We ran r2SCAN+U shifted to the HSE06 gap on V4O7F5 (#1) and found that its refractive index at 589 nm (at 39° from a) is 2.05, its refractive index at 589 nm (at 27° from c) is 2.29 and its refractive index at 589 nm (at 39° from b) is 2.53.

When Rb3PaSn2S6 (#12) is calculated with r2SCAN+rVV10, the mean electron mass is 38.00 electron masses.